Calculated properties

RbSnBi in P6<sub>3</sub>mc by DFT-PBE => net magnetic moment μ 0.00 μB/atom
NbS<sub>2</sub>Br<sub>2</sub> in C2/m by HSE06+D3 => net magnetic moment μ 0.00 μB/atom